Computed values

Q: What does r²SCAN+U give for orthorhombic MoGd₃O₇ (space group Pnma, No. 62)?
A: The Mo local moment is 0.52 μ_B.

Task: estimate the r²SCAN+U result for trigonal PuNaKF₆ (space group P-31c, No. 163).
Answer: Pu local moment 3.51 μ_B

Task: estimate the r2SCAN result for TaFe4Pt (space group F-43m).
Answer: Ta local moment -0.64 μ_B, Fe local moment 2.56 μ_B and Pt local moment 0.25 μ_B

Task: estimate the r²SCAN+rVV10 result for orthorhombic MgEuBaAs₂ (space group Cmc2₁, No. 36).
Answer: Eu local moment 6.81 μ_B

Task: estimate the r²SCAN+U result for rhombohedral RhNi₃O₆ (space group R-3, No. 148).
Answer: Ni local moment 1.49 μ_B

Q: What does r2SCAN give for rhombohedral CoFe₈Y₃ (space group R-3m, No. 166)?
A: The Co local moment is 1.63 μ_B.

Task: estimate the r2SCAN result for monoclinic RuMgCa₂O₆ (space group P2₁/c, No. 14).
Answer: Ru local moment 1.09 μ_B

Q: What does r2SCAN give for trigonal Co₈Nb₃Mg (space group P3m1, No. 156)?
A: The Mg local moment is -0.06 μ_B.

Q: What does r²SCAN+rVV10 give for C20H22CuO4 (space group P-1)?
A: The Cu local moment is 0.68 μ_B.

Q: What does r²SCAN+U give for cubic UFr₂Br₆ (space group Fm-3m, No. 225)?
A: The U local moment is 1.96 μ_B.

Task: estimate the r2SCAN result for rhombohedral V₂Te₃ (space group R-3c, No. 167).
Answer: V local moment 2.17 μ_B and Te local moment -0.20 μ_B

Q: What does r2SCAN give for cubic diuranium trinitride (space group Ia-3, No. 206)?
A: The N local moment is -0.10 μ_B.

Q: What does r²SCAN+U give for LiIn2PuI6 (space group R3)?
A: The Pu local moment is 4.93 μ_B.

Task: estimate the r²SCAN+U result for Na2InVF8 (space group Cmmm).
Answer: V local moment 1.50 μ_B

Q: What does r2SCAN give for orthorhombic Co₁₁TiY (space group Imm2, No. 44)?
A: The Y local moment is -0.24 μ_B and the Ti local moment is -0.58 μ_B.

Q: What does r2SCAN give for monoclinic CuNa₂P₄O₁₂ (space group C2/c, No. 15)?
A: The Cu local moment is 0.74 μ_B.

Q: What does r2SCAN give for tetragonal Cu₂Ni₉V (space group P4/mmm, No. 123)?
A: The V local moment is -0.22 μ_B and the Cu local moment is 0.05 μ_B.

Q: What does r2SCAN give for triclinic VAg₂BaSeS₃ (space group P1, No. 1)?
A: The V local moment is 0.96 μ_B and the Se local moment is -0.03 μ_B.

Task: estimate the r²SCAN+rVV10 result for Cs4La3PuS8 (space group R-3m).
Answer: Pu local moment 4.76 μ_B

Task: estimate the r2SCAN result for tetragonal MnZn₂AgSe₄ (space group I-42m, No. 121).
Answer: Ag local moment -0.08 μ_B, Mn local moment 4.02 μ_B and Se local moment -0.07 μ_B

Task: estimate the r²SCAN+U result for monoclinic Mn₂ZnCuBa₂F₁₄ (space group C2/c, No. 15).
Answer: Cu local moment -0.79 μ_B and Mn local moment 3.26 μ_B

Q: What does r2SCAN give for Zr3Ti2Ga3 (space group P63/mcm)?
A: The Zr local moment is 0.05 μ_B and the Ti local moment is 0.59 μ_B.

Q: What does r2SCAN give for EuRuGe (space group P4/nmm)?
A: The Eu local moment is 6.80 μ_B and the Ru local moment is -0.11 μ_B.

Q: What does r²SCAN+rVV10 give for monoclinic U₂TlK₃Se₆ (space group C2/m, No. 12)?
A: The U local moment is 1.97 μ_B.